compound & system & method & remark & niobium–silicon separation (3 closest Si atoms neighbouring Nb or its initial position) [Å] & spring constant for stretching between niobium and each of the 3 closest silicon atoms adjacent to it or to its initial position [eV/Å²] & distance r(Nb–Si) to the 4th nearest Si (counting atoms neighbouring Nb or its site before relaxation) [Å] & Nb–Si stretching force constant for the 4th nearest Si among the neighbors of Nb and of its initial site [eV/Å²] & niobium–germanium separation (3 closest Ge atoms neighbouring Nb or its initial position) [Å] & spring constant for stretching between niobium and each of the 3 closest germanium atoms adjacent to it or to its initial position [eV/Å²] \\
\hline
zinc-blende Ge$_{0.5}$Si$_{0.5}$ & Nb$_{Ge}$, ordered model, charge +1, Nb relaxed off the site & PBEsol & from a small supercell, whose images affect the defect strongly & 2.45 & 9.8 & 2.74 & 2.8 & 3.14 & 0.7 \\